gas-phase ion-pair formation e⁻ + PtCl2(cod) → PtCl2⁻ + cod⁺ + e⁻, cod: 1,5-cyclooctadiene | ωB97M-V//ωB97X-D3(BJ) (remark: not checked against measurements) | thermochemical threshold at 0 K 8.25 eV